Computed values

* CsCu2Br3 (Cmcm): PBEsol lowest optical-branch frequency at the BZ center (negative for an imaginary mode) -41.33 cm^-1, relative permittivity ε_r (electronic contribution, averaged over directions) 4.012, static refractive index n(0) averaged over directions 2.003
* ordered Sn0.5Ge0.5S2 (Cmmm, no. 65): PBE lowest optical-branch frequency at the BZ center (negative for an imaginary mode) -104.0 cm^-1
* hcp cadmium: PBEsol+D3(BJ) lowest optical-branch frequency at the BZ center (negative for an imaginary mode) 47.84 cm^-1
* MgSiO3 (R3c), -2.4% uniaxial strain along [1-100]: MACE-MPA-0 (machine-learned potential) lowest optical-branch frequency at the BZ center (negative for an imaginary mode) 265.4 cm^-1